Simulation summary

## NbBi2KO6 (space group R3, no. 146)
LAK results
remark: doubtful
electron effective mass: 1.11 electron masses

## ZnTiCl6 (space group Fm-3m)
DFT-PBEsol results
remark: doubtful
electron effective mass: 1.94 electron masses

## As2S2Se (space group R-3m, no. 166), +0.75% (0001) biaxial strain
HSE06+D3 results
electron effective mass: 0.19 electron masses

## CdCaPH (space group P63mc, no. 186), +2% biaxial strain in (0001), no Poisson relaxation
TASK results
electron effective mass: 0.47 electron masses

## SrAsH (space group R3m, no. 160)
vdW-DF-cx results
electron effective mass: 0.34 electron masses

## In2AgLiSe4 (space group I-4, no. 82), -1% (100) biaxial strain
GLLB-SC results
electron effective mass: 0.16 electron masses

## carbon dioxide phase III, under 2 GPa
OFR2 results
electron effective mass: 0.72 electron masses

## CdS (space group R3m), at 3 GPa
r²SCAN+SOC results
electron effective mass: 0.16 electron masses
expt.: CdS (P63mc) at ambient pressure: electron mass = 0.2 m_e (at Γ)

## CaRb2Se2O8 (space group R-3m, no. 166), -2.25% biaxial strain in (0001), no Poisson relaxation
DFT-HSE06 results
electron effective mass: 0.48 electron masses

## orthorhombic barium disilicide (space group Pnma, no. 62)
DFT-PBEsol results
electron effective mass: 0.33 electron masses

## TiCr2NiO6 (space group R3, no. 146)
DFT-HSE06 results
electron effective mass: 1.89 electron masses

## HfAg2SO6 (space group Fm-3m, no. 225), under 5 GPa
DFT-HSE06 results
electron effective mass: 0.35 electron masses

## CdBe4Se2Te3 (space group R3m, no. 160)
DFT-HSE06 results
remark: doubtful
electron effective mass: 0.23 electron masses

## SnPbMg2Se4 (space group P2/m, no. 10)
DFT-PBEsol results
remark: doubtful
electron effective mass: 0.23 electron masses

## Ga2K2As3 (space group P21/c, no. 14), +2.25% [100] uniaxial strain, lateral dimensions fixed
GAM results
electron effective mass: 0.16 electron masses

## AuCu3S2 (space group R32, no. 155)
HSE12s results
electron effective mass: 0.65 electron masses

## monoclinic silver(I) carbonate, +2% [001] uniaxial strain, lateral dimensions fixed
DFT-PBEsol results
remark: doubtful: it relaxed to a cell whose proportions differ from the given one's by over 8%
electron effective mass: 0.78 electron masses

## half-Heusler PbPtHf
DFT-PBEsol results
electron effective mass: 0.71 electron masses

## NbVO5 (space group P4/nmm), +2% uniaxial strain along [001]
DFT-PBEsol results
remark: doubtful
electron effective mass: 0.93 electron masses

## Li4Ge2S5O (space group Cm, no. 8)
DFT-r2SCAN results
electron effective mass: 0.42 electron masses

## Al5As4Sb (space group I-4)
MS2 results
remark: doubtful
electron effective mass: 0.32 electron masses

## SnCdTlKTe4 (space group I222, no. 23)
OFR2 results
remark: doubtful
electron effective mass: 0.30 electron masses

## α-strontium aluminate
DFT-PBEsol results
electron effective mass: 0.41 electron masses

## YScTl2Se4 (space group P1)
DFT-r2SCAN results
remark: doubtful
electron effective mass: 1.00 electron masses

## Bi2Ca2KCs (space group P4mm, no. 99)
WC results
electron effective mass: 0.16 electron masses

## LiNaGeTeO6 (space group R3, no. 146), +2% (0001) biaxial strain
DFT-PBEsol results
electron effective mass: 0.46 electron masses

## PdRb2H6 (space group Fm-3m, no. 225)
DFT-r2SCAN results
electron effective mass: 0.70 electron masses

## Ca4MgSe5 (space group R-3m)
DFT-r2SCAN results
electron effective mass: 0.44 electron masses

## ScKSSe (space group R3m, no. 160)
PBEsol+SOC results
electron effective mass: 0.65 electron masses

## GeF4 (space group C2/c)
rVV10 results
electron effective mass: 0.71 electron masses

## alpha-WLa2O6
optB88-vdW results
electron effective mass: 1.46 electron masses

## copper(I) dicyanamide (CuC2N3) (space group Cmcm, no. 63), -2% [001] uniaxial strain
HSE06+D3 results
electron effective mass: 0.46 electron masses